First-principles data

formula & space group & functional & speed of sound (shear waves, polycrystal) [km s⁻¹] & θD from elastic constants [K] \\
\hline
orthorhombic Na₄Ag₂BrCl₅ & Cmmm & PET-OMat-S+D3(BJ) (machine-learned potential) & 1.988 & 236.5 \\
monoclinic GaAlInB₂N₅ & Cm & PBEsol & 4.864 & 763.4 \\
orthorhombic K₂PdO₂ & Cmc2₁ & PBEsol & 2.079 & 274.8 \\
orthorhombic Mg₂Zn₃S₄Se & Imm2 & PBEsol & 2.630 & 317.8 \\
orthorhombic InSbO₃ & Pna2₁ & PBEsol & 1.925 & 242.0 \\
orthorhombic ordered Zr₁.₅Ti₀.₅Pd & Amm2 & PET-OMat-S (machine-learned potential) & 2.237 & 279.7 \\
MgInAlSe3S & P1 & PBEsol & 2.009 & 225.4 \\
triclinic AgAlSiTeSe₃ & P1 & PBEsol & 1.999 & 225.7 \\